Simulation summary

With GGA-PBE, we obtain for a sheet of HfSe$_8$Sn$_2$Zr a work function of 5.69 eV.
Calculations on cubic SiSn (Fm$\bar{3}$m) with DFT-LDA yield an energy of formation of 0.27 eV/atom.
Calculations on a sheet of indium monosulfide with HSE06 hybrid DFT yield a calculated band gap of 2.59 eV.
Calculations on hexagonal La$_2$MoN$_2$O$_2$ (P$\bar{6}$m2) (at 6 GPa) with SevenNet-0 (machine-learned potential) yield a volume of 15.1 Å³/atom.